Simulation summary

Li4Zn4As3P (Cm) / PBEsol / longitudinal wave speed c_L in a polycrystal 4.980 km/s / shear sound speed (polycrystalline) 2.897 km/s / Debye temperature from elastic constants 380.9 K
Ag2CuSiTe4 (I-42m) / r2SCAN / theoretical density 5.914 g/cm3 / mean NN distance 2.606 Å / unit cell dimension a 5.937 Å / lattice parameter c 13.03 Å / average of the 4 shortest interatomic distances from the Cu site 2.574 Å
Mg₂SnGe₂O₈ (C2/m) / OFR2 (remark: doubtful: the cell and its end members may not have kept one structure) / mixing energy relative to Mg₂Ge₃O₈ and Mg₂Sn₃O₈ in the C2/m structure 20.97 meV per atom
digallium pentatelluride (Ga₂Te₅) (I4/m) / PBEsol (remark: doubtful) / static dielectric constant 25.5
silicon disulfide (SiS₂) (Cc) / PBEsol / Voigt–Reuss–Hill shear modulus 16.83 GPa / modulus of elasticity (Hill average) 41.40 GPa / ν_H 0.230 / longitudinal wave speed c_L in a polycrystal 4.644 km/s / shear sound speed (polycrystalline) 2.751 km/s
ZrWSe₂Te₂ (P-6m2) / HSE06 / electronic density of states near the Fermi level (within about 0.2 eV) 0.504 states/eV per atom
Y₄InZn (P4/mmm) / r2SCAN / atomic volume 27.8 Å^3/atom
Zr2Al (I4/mcm) / LDA / ΔE_f -0.32 eV/atom